clean W(110), surface W atom (bonded to H and 10 W; level with the adsorbate-free surface's top heavy atom; one of 3 alike) beside reacted SiH2 (split into Si (on W) and 2 × H (on W)), θ = 0.88 nm⁻² | PBEsol ΔSCF on r2SCAN+rVV10 geometries (remark: its lab check passed, but had no case like this; other products may be lower) | W 4f7/2 BE (vs. EF, one-point calibration to experiment) 31.18 eV | EB(W 4f7/2) − EB(substrate W 4f7/2) -0.21 eV